Computed values

When Br2Cl2K2O2Os [Fmmm, no. 69] is calculated with PBEsol (remark: doubtful: the cell and its end members may not have kept one structure), the ΔE_mix vs. I4/mmm K2OsO2Cl4 and I4/mmm K2OsO2Br4 is 1.236 meV per atom.

We ran r2SCAN+D3(BJ)-ATM on K2OsO2BrCl3 [Fmm2] (remark: doubtful: the cell and its end members may not have kept one structure) and found that its ΔE_mix vs. I4/mmm K2OsO2Cl4 and I4/mmm K2OsO2Br4 is 2.885 meV per atom.